First-principles data

DFT (PBEsol) run on tetragonal MnAl intermetallic (P4/mmm), platinum on the aluminum site (Pt_Al), sublattice concentration 1/16 finished: electronic density of states near the Fermi level (within about 0.4 eV) = 0.617 states/eV per atom, degree of spin polarisation around E_F = -34.56 %, total magnetic moment per cell = 37.51 Bohr magnetons, maximum local spin moment = 2.407 Bohr magnetons
hybrid DFT (HSE06) run on MnFe2Co (Pmm2), (110) surface, 5.7 Å film finished: net magnetic moment μ = 2.98 Bohr magnetons per atom
DFT (PBEsol) run on hexagonal hafnium carbide (Hf3C) (P6_322) finished: calculated E_g = 0.00 eV
DFT-LDA run on La2O3-type U2N3 (10-11) surface, film thickness 8.3 Å (remark: doubtful: it includes the strain energy of another functional's geometry) finished: surface formation energy = 2.01 J/m^2
DFT-LDA run on trigonal AsP (P3m1), neutral phosphorus vacancy (V_P), periodic cell with 36 atoms finished: electronic density of states near the Fermi level (within about 0.4 eV) = 0.226 states/eV per atom
r2SCAN+rVV10 run on Sc2NiGa (P4/mmm), (110) surface, 6.8 Å film (remark: doubtful) finished: electronic density of states near the Fermi level (within about 0.2 eV) = 0.644 states/eV per atom
hybrid DFT (HSE06) run on tetragonal Al4P3As (P-4m2), gallium on the aluminum site (Ga_Al) (next to 4 P), sublattice concentration 1/16 finished: calculated max. energy gap near E_F = 2.069 eV, calculated energy gap between occupied and unoccupied states = 2.069 eV
optB88-vdW run on tetragonal Mg4AuCu intermetallic (I422), neutral gold antisite on the magnesium site (Au_Mg), periodic cell with 48 atoms finished: electronic density of states near the Fermi level (within about 0.4 eV) = 0.360 states/eV per atom
DFT (r2SCAN) run on CrAu8Ag2 (P-1), (001) surface, 7.6 Å film (remark: not the ground state) finished: net magnetic moment μ = 0.39 Bohr magnetons per atom
DFT (PBEsol) run on Ba5CrN5 (C2/m), Na substituting for Ba (site 2 of 4), 1 in 20 finished: calculated max. energy gap near E_F = 0.205 eV, calculated energy gap between occupied and unoccupied states = 0.000 eV
DFT (r2SCAN) run on Zr2Rh2Ag (P4/mbm), (100) surface, 7.5 Å film finished: surface formation energy = 1.95 J/m^2
DFT (PBEsol) run on monoclinic GaAl3As2SbP (Pm) finished: atomic volume = 23.6 Å³ per atom
DFT (PBEsol) run on cubic ScHfRuCo intermetallic (F-43m), nickel on the cobalt site (Ni_Co), sublattice concentration 1/8 (remark: doubtful) finished: substitution energy E_sub = -0.03 eV
DFT (r2SCAN) run on rhombohedral MgSc4AgZn2 intermetallic (R-3m), (11-20) surface plane, film thickness 4.8 Å finished: surface formation energy = 1.30 J/m^2
hybrid DFT (HSE06) run on rhombohedral yttrium zirconium tantalum nitride (Y3Zr3TaN8) (R-3m), lead on the zirconium site (Pb_Zr), sublattice concentration 1/12 finished: substitution energy E_sub = 7.13 eV
hybrid DFT (HSE06) run on Au2Cu3In (P-62m), (10-10) surface, 8.5 Å film finished: E_vac − E_F = 4.86 eV